formula  system  theory  remark  adsorption energy (negative if bound) [eV]
HfCl₄ on α-cristobalite SiO₂ (101) with 4.9 F per square nanometre  adsorbed without dissociation, 0.61/nm²  CCSD(T)-corrected RPA+rSE//r²SCAN+rVV10  not checked against measurements  -0.38
trifluoroacetylacetone (enol) adsorbed on Si(100)-(2×1), with one Cl on each dimer atom  coverage 0.85 per nm², intact  r²SCAN+rVV10  not checked against measurements  -0.41